HSE predicts that nitrogen substituting for oxygen neighboring titanium substituting for indium in bixbyite In₂O₃ (charge +1, spin 1/2, on the In site with 6 O at a mean 2.19 Å, about C1 symmetry, nucleus: In with 5 O at 2.14 to 2.22 Å and 1 N at 2.21 Å, 2.21 Å from the atom with the most spin) (remark: this charge is never the stable one) has a NQCC of ¹¹⁵In of 117 MHz, a quadrupolar asymmetry parameter ηQ of 0.72, a Voronoi atomic spin population ρ of -0.006 electrons, an integrated s spin density inside the atomic PAW sphere of -0.006 electrons, a p-orbital spin population in the atom's PAW sphere of -0.005 electrons and a d contribution to the site's PAW-sphere spin magnetisation of 0.001 electrons.